Computed values

ordered AlP0.5As0.5 (No. 156) ((0001)-plane biaxial strain: +1.5%) was studied in r²SCAN, where its lowest optical phonon at the zone centre (negative if imaginary) equals 53.35 cm⁻¹, its mean electronic relative permittivity equals 7.825, its long-wavelength refractive index (mean over directions) equals 2.797 and its birefringence (extraordinary less ordinary index) equals -0.028. Within GGA-PBEsol, Ti2CN (R-3m) (+2% biaxial strain in the (0001) plane) is found to have a lattice constant a of 3.062 Å, a lattice constant c of 14.57 Å, a density of 5.125 g/cm³, a mean distance to the nearest neighbour of 2.143 Å, a shortest distance from Ti to its first shell of neighbours of 2.142 Å and a longest distance from Ti to its first shell of neighbours of 2.148 Å. Pb5CdTe6 (No. 12) was studied in GGA-PBEsol, where its formation energy equals -0.35 eV per atom. Within RPBE, Pt3Pd3GeSi2 (P-62m) (+3.6% biaxial strain in the (0001) plane) is found to have a density of states within about 0.2 eV of the Fermi level of 0.187 states/eV per atom.